Simulation summary

Ta3CrMo2 in P4/mmm by r2SCAN meta-GGA -> density 13.62 g/cm³, mean distance to the nearest neighbour 2.739 Å, lattice constant a 3.176 Å, lattice constant c 9.510 Å, mean distance from the Cr site to its 8 nearest neighbours 2.710 Å
orthorhombic AlB$_{2}$PAs$_{2}$ in Imm2 by mBJ -> hole mass (harmonic mean over directions) 0.303 m_e